Calculated properties

formula & symmetry & case & method & remark & result \\
\hline
Ag1 Cu4 Pd1 Sn2 & Pm, monoclinic & - & GGA-PBEsol & - & DOS near E$_{F}$ (about ±0.4 eV) 0.309 states/eV per atom \\
inverse perovskite Sr$_{3}$NSb & - & - & PET-MAD-S 1.6 (machine-learned potential) & - & speed of sound (longitudinal, polycrystalline) 4.617 km/s; shear sound speed (polycrystalline) 2.828 km/s; θ$_{D}$ from elastic constants 307.0 K \\
Ba1 Cr1 F6 In1 & P3m1, trigonal & - & PBEsol+DMFT & - & largest paramagnetic-state d-shell local moment at long times 2.935 μB; instantaneous d-shell moment (maximum over sites) 3.018 μB \\
Cd4Hg2Se5Te & Cm & neutral Te-on-Se antisite (site 5 of 5), 36-atom cell, from the pure elements & WC & doubtful: it includes the strain energy of another functional's geometry & formation energy 0.4 eV \\
Ba2Au6Ge3 & P-62m & (10-10) surface, 13.6 Å film & r²SCAN & - & mean distance to the closest neighbouring atom 2.688 Å; film thickness measured between the outermost atomic centers 11.59 Å; smallest interatomic separation 2.510 Å \\
As1 Hf1 Rh1 & Pnma, orthorhombic & - & r²SCAN & - & cell volume per atom 16 Å^3/atom \\
Cu1 Mg1 P1(1 1 0) slab & F$\bar{4}$3m, cubic & 8.2 Å thick film & optB88-vdW & - & valence band maximum below the vacuum level 3.7 eV \\
Ge2 Pt1 Rh1(0 1 0) slab & Pmn2$_{1}$, orthorhombic & 5.5 Å thick film & GGA-PBEsol & - & γ$_{surf}$ 2.0 J m⁻² \\
Zn3SSe2 & Cc & (010) surface, 5.9 Å film & PET-OMat-S (machine-learned potential) & - & γ$_{surf}$ 0.4 J m⁻² \\
Ir1 Sn2 & Fm$\bar{3}$m, cubic & Ni$_{Sn}$ defect, 1 out of 16 & HSE06 & - & DOS near E$_{F}$ (about ±0.4 eV) 0.411 states/eV per atom \\
Nb2 Ta5 & I4/mmm, tetragonal & - & r2SCAN+SOC & - & DOS near E$_{F}$ (about ±0.2 eV) 1.338 states/eV per atom \\
PbCd3Se2TeS & Fmm2 & - & r²SCAN & - & cell volume per atom 32 Å^3/atom \\
ordered Au$_{2}$Sn$_{0.5}$Si$_{0.25}$Ge$_{0.25}$Sb & C2/m, monoclinic & - & HSE06 & - & cell volume per atom 22 Å^3/atom \\
AuInCr4S8 & F-43m & neutral Au-on-Cr antisite, 28-atom cell & SCAN & - & total spin magnetic moment of the cell 19.05 μB; maximum atom-resolved spin moment 2.989 μB \\
Ir1 Na1 S2(10$\bar{1}$0) slab & P$\bar{3}$m1, trigonal & 6.3 Å thick film & SCAN & - & valence band maximum below the vacuum level 5.1 eV \\
Al3 Ir1 & P6$_{3}$/mmc, hexagonal & Li$_{Ir}$ defect, Li doping level: 25% & HSEsol & - & DOS near E$_{F}$ (about ±0.4 eV) 0.211 states/eV per atom \\